Simulation summary

Crystal	Case	Functional	Remark	Result
indium monoantimonide	interstitial O atom, atoms exchanged with reservoirs of the pure elements	r²SCAN+rVV10 with HSE06 band edges	an unsure finite-size correction; a lower state may be missing; not checked against measurements	formation energy with Fermi level in mid gap -1.03 eV; most stable charge with Fermi level in mid gap 0.00 e
amorphous In-Ga-O with In:Ga = 1:2	Ga atom (bonded to 4 O; 3.49 Å from the defect) at interstitial H (charge +1; as a hydroxyl; nearest metals Ga at 2.4 Å, Ga at 2.5 Å, In at 2.6 Å, In at 2.9 Å and In at 3.1 Å)	r2SCAN	such values missed their lab check; a learned potential made the glass	quadrupole coupling C_Q of ⁷¹Ga 14.3 MHz; field-gradient asymmetry η 0.60